DFT results

bare W(110), surface W atom (bonded to 10 W, and to N of the adsorbate; 0.1 Å above the adsorbate-free surface's top heavy atom; one of 3 alike) beside intact adsorbed N2O, coverage 0.88 per nm² by r2SCAN+rVV10 (remark: at best metastable, as a reacted form is lower) -> shortest W–W bond length 2.68 Å, d_max(W–W) 3.21 Å, W(surface)-N(adsorbate) bond distance 2.17 Å